At the DFT (PBEsol) level, Ti6CSb (space group #148) shows a lowest zone-center optical phonon frequency (negative if imaginary) of 88.26 1/cm.